Computed values

crystal, space group, case, functional, result
VFeLa₂O₆, No. 12, start: HSE06, DFT (HSE06), HSE06 starting-point band gap for G0W0 1.17 eV
TiMnSn4, P6222, -, DFT-r2SCAN, V/N 21.8 Å3/atom